First-principles data

1. amorphous SiO2 with a surface OH density of 4.1 nm⁻², reaction O-H* + Ta(NMe2)5 → O-Ta(NMe2)4* + HNMe2 (first ligand exchange), A_cell = 1.45 nm²: rev-vdW-DF2//r²SCAN+rVV10 (remark: r2SCAN+rVV10 missed its lab check on barriers; a barrierless path may exist; a lower path may exist; one patch of a glass that a learned potential made) activation barrier (from the adsorbed state) 0.02 eV, transition-state energy (relative to the separated reactants) -1.16 eV, reverse barrier (from the adsorbed products) 0.58 eV, overall barrier (largest rise from any state to a later one, desorption included) 0.35 eV